formula & case & functional & remark & minor principal strain imposed on the electrode to fit the film (positive in tension) [%] & first principal strain ε$_1$ of the electrode lattice-matched to the film (tension positive) [%] \\
\hline
a shorted capacitor of polar (Pca21) ZrO2 (001) between Zr(0001) electrodes & 8 cation planes thick, hcp Zr strained to fit the film, abrupt single-domain model, polarization counted from cubic fluorite & r2SCAN+rVV10 & not checked against measurements & -6.2 & -6.0 \\
P4mm BaTiO$_3$(001) ferroelectric capacitor with SrO-terminated SrRuO$_3$(001) top and bottom electrodes in short circuit & 17 cation planes thick, ending in TiO2, at -0.6% biaxial strain, cubic perovskite SrRuO3 strained to fit the film, abrupt single-domain model & r2SCAN+rVV10 & not checked against measurements & 0.6 & 0.6 \\
zero-bias (short-circuit) FE-Hf$_{0.5}$Zr$_{0.5}$O$_2$(001) (Pca2_1) capacitor with two NiO$_2$-terminated LaNiO$_3$(001) contacts & 8 cation planes thick, ordered alloy, cubic perovskite LaNiO3 strained to fit the film, abrupt single-domain model, polarization counted from cubic fluorite & r2SCAN+rVV10 & not checked against measurements & -6.2 & -2.3 \\
short-circuited SrIrO$_3$(001)/wurtzite AlN(0001)/SrIrO$_3$(001) capacitor with SrO-terminated electrodes & 8 cation planes thick, cubic perovskite SrIrO3 strained to fit the film, abrupt single-domain model & r2SCAN+rVV10 & not checked against measurements & -4.1 & -0.3 \\
wurtzite-phase AlN (0001) layer between two grounded Co (0001) contacts & 8 cation planes thick, hcp Co strained to fit the film, abrupt single-domain model & r2SCAN+rVV10 & not checked against measurements & -4.0 & -4.0 \\
a shorted capacitor of wurtzite ZnO (0001) between Pd(111) electrodes & 8 cation planes thick, fcc Pd strained to fit the film, abrupt single-domain model & r2SCAN+rVV10 & not checked against measurements & 1.4 & 1.4 \\
a shorted capacitor of wurtzite AlN (0001) between SrO-ended SrNbO3(001) electrodes & 8 cation planes thick, cubic perovskite SrNbO3 strained to fit the film, abrupt single-domain model & r2SCAN+rVV10 & not checked against measurements & -5.7 & -2.0 \\
shorted FeCAP made of (001)-oriented Pca21 HfO$_2$ and (0001)-oriented, boron-terminated TiB$_2$ electrodes & 8 cation planes thick, AlB2-type TiB2 strained to fit the film, abrupt single-domain model, polarization counted from cubic fluorite & r2SCAN+rVV10 & not checked against measurements & -0.5 & -0.3 \\